Computed values

| Crystal | System | Functional | Remark | Binding energy (positive if bound) relative to interstitial H 8.5 Å into the Si (Fermi level at the VBM of Si) [eV] | Binding energy (positive if bound) relative to interstitial H 8.5 Å into the Si (Fermi level at mid-gap of Si) [eV] |
|---|---|---|---|---|---|
| S replacing one Si atom near the interface of the Si₃N₄/Si(001) stack after H addition | 3.3 angstroms inside the silicon from interface 1 | hybrid DFT (HSE06) | one site in one model; not checked against measurements | 0.27 | 1.40 |